First-principles data

Ga3Al2As4Sb [R3m] by rev-vdW-DF2 → formation energy from the elements -0.33 eV/atom
Hf3Si3N8 [R3] by DFT (PBEsol) → formation energy from the elements -1.23 eV/atom
AlBN2 [Pmc2_1] by r2SCAN meta-GGA → formation energy from the elements -1.21 eV/atom
HfMoP [P-62m] by DFT (PBE) → formation energy from the elements -0.97 eV/atom
Cs4CaPbSn2Br12 [I4/mmm] by PET-OMAD-S (machine-learned potential) → formation energy from the elements -1.54 eV/atom
Ga3AsSb2 [Cmc2_1] by PBE+D3 (remark: doubtful: it includes the strain energy of another functional's geometry) → formation energy from the elements -0.20 eV/atom
Zn3SSe2 [P63mc] by DFT (PBE) → formation energy from the elements -0.73 eV/atom
GaSc2BN4 [Aem2] by DFT (PBE) → formation energy from the elements -1.09 eV/atom